Computed values

Compound	Space group	Case	Functional	Result
Ca3La2	R-3m	(11-20)-oriented surface, 7.5 Å slab	DFT-r2SCAN	density of states within about 0.2 eV of the Fermi level 1.309 states/eV per atom
CaPtP	P-6m2	(11-20)-oriented surface, 16.1 Å slab	HISS	density of states within about 0.2 eV of the Fermi level 0.326 states/eV per atom
Ti4AgZn	P4/mmm	-	DFT-PBEsol	density of states within about 0.2 eV of the Fermi level 0.777 states/eV per atom; shear modulus (Hill average) 51.70 GPa; Young's modulus (Hill average) 136.2 GPa; elastic constant C11 195.7 GPa; elastic constant C12 58.25 GPa; elastic constant C13 116.4 GPa
WReSe4	Pmmn	2D form, 3-layer	DFT-r2SCAN	density of states within about 0.2 eV of the Fermi level 0.407 states/eV per atom
YFe4Ge2	P42/mnm	(100)-oriented surface, 7.1 Å slab	DFT-r2SCAN	density of states within about 0.2 eV of the Fermi level 0.844 states/eV per atom; spin polarisation near the Fermi level -30.65 %; largest spin moment on one atom 2.657 μB
PdZn3	I4/mmm	-	r2SCAN+SOC	density of states within about 0.2 eV of the Fermi level 0.210 states/eV per atom; mean Fermi velocity 11.02 10⁵ m/s
MoRh	P4/mmm	-	r2SCAN+SOC	density of states within about 0.2 eV of the Fermi level 0.499 states/eV per atom; mean Fermi velocity 7.441 10⁵ m/s
TiV6Mn2	C2/m	-	DFT-r2SCAN	density of states within about 0.2 eV of the Fermi level 0.949 states/eV per atom
beta-diniobium carbide	-	(10-10)-oriented surface, 15.6 Å slab	DFT-r2SCAN	density of states within about 0.2 eV of the Fermi level 0.485 states/eV per atom
PtSi2	Pnnm	(010)-oriented surface, 12.0 Å slab	DFT-HSE06	density of states within about 0.2 eV of the Fermi level 0.329 states/eV per atom
FeCo4Ni7	P-1	(001)-oriented surface, 6.0 Å slab	HSE03	density of states within about 0.2 eV of the Fermi level 0.313 states/eV per atom; spin polarisation near the Fermi level -13.33 %; largest spin moment on one atom 3.326 μB
Au (gold)	R-3m	(0001)-oriented surface, 7.1 Å slab	PBEsol+D3(BJ)	density of states within about 0.2 eV of the Fermi level 0.327 states/eV per atom